DFT results

Compound & Space group & Case & Functional & Result & measured \\
\hline
CrV$_{2}$CGe & Cmcm, No. 63 & - & DFT-PBE & largest atomic spin magnetic moment 1.210 Bohr magnetons & - \\
Nb$_{2}$O$_{5}$ & Pmmn, No. 59 & +2.25% (010) biaxial strain & DFT (LDA) & electron band mass 0.66 mₑ & Nb2O5 (α): electron mass = 4 m_e (oxygen-deficient, n-type, Seebeck effect) \\
ScHfCu2 & P4/mmm & - & DFT-r2SCAN & softest optical mode frequency at q = 0 (negative if unstable) 106.3 cm^-1 & - \\
SnGeBi4Te8 & - & sheet & DFT-HSE06 & calculated band gap 1.0 eV & - \\